Calculations on the (010) face of As3 Ga5 P1 Sb1 (Imm2) (8.1 Å film) with PBEsol yield a surface energy of 0.66 J/m^2.
Calculations on the (010) face of Co1 Ni1 Zr2 (P2_1/m) (6.0 Å film) with r2SCAN yield a surface energy of 2.09 J/m^2.
With PET-OMat-S (machine-learned potential), we obtain for the (11-20) surface of CoNiSn4 (R-3m) (4.3 Å film) a surface energy of 0.72 J/m^2.
With r2SCAN, we obtain for the (110) surface of TaNb2Al (P4/mmm) (4.8 Å film) a surface energy of 2.21 J/m^2.
Calculations on the (110) face of Mg1 Ti1 Zn2 (Fm-3m) (6.7 Å film) with LDA (remark: doubtful: it includes the strain energy of another functional's geometry) yield a surface energy of 1.47 J/m^2.
Calculations on the (100) face of Nb1 Pt2 (Immm) (7.0 Å film) with HSE06 (remark: doubtful: it includes the strain energy of another functional's geometry) yield a surface energy of 2.50 J/m^2.
With SevenNet-0 (machine-learned potential), we obtain for the (100) surface of Sr3Al2SnGe (Imm2) (8.7 Å film) a surface energy of 0.63 J/m^2.
Calculations on the (110) face of Ba1 P1 Pd1 (I4_1md) (12.4 Å film) with r2SCAN yield a surface energy of 0.67 J/m^2.